Simulation summary

Hf5Se7Te3 (Cm), neutral Te interstitial, 30-atom cell by mBEEF → calculated gap between the highest occupied and lowest unoccupied levels 0.162 eV